At the PBEsol level, MoW₂Si₆(100) (C2/m) (5.9 Å thick layer) (remark: doubtful: it includes the strain energy of another functional's geometry) shows a surface energy of 2.7 J/m2.
According to r²SCAN+rVV10, SnHfO₄(110) (C2/m) (11.3 Å thick layer) (remark: doubtful: it includes the strain energy of another functional's geometry) has a surface energy of 1.2 J/m2.
At the LDA level, ordered Ge₀.₅Si₀.₅C(112̄0) (R3m) (9.5 Å thick layer) shows a work function of 4.9 eV.
At the EAM (force field) level, CuCo₂(110) (I4/mmm) (3.6 Å thick layer) shows a surface energy of 2.0 J/m2.
At the r2SCAN level, beta-antimony tetroxide(100) (C2/c) (8.7 Å thick layer) shows a mean distance to the nearest neighbour of 1.989 Å, a distance between the film's outermost nuclei of 7.399 Å and a shortest distance between two atoms of 1.966 Å.
According to PBE, SnTiSiO6 (P1) has a computed band gap of 3.5 eV.
According to r2SCAN, Sn_Al (site 2 of 6) in Al₆Cu₃IrRu₄ (Amm2) (doped with 16.7% tin) has a lattice constant a of 2.987 Å, a lattice constant b of 4.137 Å, a lattice constant c of 31.61 Å, a mean distance from the doped site to its 8 nearest neighbours of 2.759 Å and a change in volume per atom of 6.295 %.
At the PBE level, Al₂Ru₄NbTi (R3̄m) (remark: doubtful: it includes the strain energy of another functional's geometry) shows a formation energy of -0.7 eV/atom.
At the LDA level, ordered Ga₀.₅Al₀.₅P (P3m1) shows a volume of 20 Å³/atom.
At the PET-OMat-S (machine-learned potential) level, Ti_Zr in PtZrGe (F4̄3m) (1-in-8 replacement) shows a substitution energy of 0.5 eV.
According to PBEsol, a film with its surfaces parallel to the (110) planes of copper (thickness ~10 Å, Rh replacing the outermost Cu atoms) has a mean distance to the nearest neighbour of 2.514 Å, a height between the outermost atoms of 8.974 Å and a distance from a replaced site to the nearest atom of the rest of the film of 2.552 Å.
According to PBE, GaAlNa₂Si₄O₁₂ (C2) has an electron effective mass of 0.45 m_e.
According to PBE, a neutral O vacancy (site 3 of 3) in K2NaNb3O9 (P3m1) (30-atom cell) (remark: doubtful) has a net spin moment of the cell of 0.241 μB and a largest spin moment on one atom of 0.039 μB.
At the LDA level, the (10-10) surface of NiAs-type NiBi (P63/mmc) (7.2 Å film) shows a surface energy of 1.1 J/m2.
At the PBEsol level, Ti₂ZrPb₃O₉ (Pm) shows a lattice constant a of 5.789 Å, a lattice constant b of 3.961 Å and a lattice constant c of 8.931 Å.
According to PBE, tetragonal cesium superoxide (remark: doubtful) has a density of states within about 0.4 eV of the Fermi level of 1.332 states/eV per atom.
At the PBEsol level, HgP₄(010) (P2₁/c) (10.4 Å thick layer) shows an ionization potential of 4.9 eV.
At the PBE level, a film with its surfaces parallel to the (001) planes of MnMgGe (thickness ~13 Å, Ga replacing the outermost Mg atoms) shows a largest spin moment on one atom of 2.236 μB.
According to PBEsol, a film with its surfaces parallel to the (001) planes of lead (thickness ~7 Å, Sb replacing the outermost Pb atoms) has a work function of 4.8 eV.
At the PBEsol level, the (010) surface of SrTaNO2 (Pmc21) (5.7 Å film) shows an ionization potential of 3.7 eV.
According to r2SCAN, NiCoFe₂ (P4/mmm) has a density of states within about 0.4 eV of the Fermi level of 0.777 states/eV per atom, a spin polarisation near the Fermi level of -67.99 % and a largest spin moment on one atom of 2.840 μB.
According to PBEsol, the (100) surface of Zn6SeTe5 (C2) (12.7 Å film) has a surface energy of 0.3 J/m2.
According to HSE06, GaInPAs(112̄0) (R3m) (8.3 Å thick layer) has a computed smallest direct gap of 1.864 eV.
At the SevenNet-0 (machine-learned potential) level, ordered Sc₀.₅Al₀.₅N(112̄0) (P3m1) (8.3 Å thick layer) shows a surface energy of 1.2 J/m2.
According to r2SCAN, neutral Vac_F in lithium fluoride (supercell of 32 atoms, under lithium-rich conditions) has a formation energy of 1.2 eV.
According to revTPSS, neutral Baᵢ in Ba₃Si₄ (P4₂/mnm) (supercell of 28 atoms, under barium-rich conditions) (remark: doubtful: it includes the strain energy of another functional's geometry) has a formation energy of 2.1 eV.
At the PBEsol level, hexagonal yttrium oxide(0001) (P3̄m1) (5.8 Å thick layer) shows a surface energy of 0.9 J/m2. Experiment gives Y2O3 (cubic, Ia-3) a mean surface energy of 1.66 J/m² (surface enthalpy).
At the PBE level, α-cadmium sulfate(100) (16.4 Å thick layer) shows a surface energy of 0.3 J/m2.
At the SevenNet-l3i5+D3(BJ) (machine-learned potential) level, magnesium germanium nitride(112̄0) (P3m1) (4.8 Å thick layer) shows a surface energy of 1.6 J/m2.
According to PBE, La₄N₂S₃(100) (Pnnm) (13.6 Å thick layer) has a surface energy of 1.0 J/m2.
According to PBE+D3, an isolated sheet of Sb₂SSeTe (R3m) (1-layer-thick film) has a formation energy of -0.2 eV/atom.
At the r2SCAN level, SnSi3SSe7 (P1) shows a density of 3.959 g/cm³, a mean distance to the nearest neighbour of 2.270 Å, a lattice constant a of 5.946 Å, a lattice constant b of 6.269 Å, a lattice constant c of 10.52 Å and a mean distance from Sn to its 4 nearest neighbours of 2.522 Å.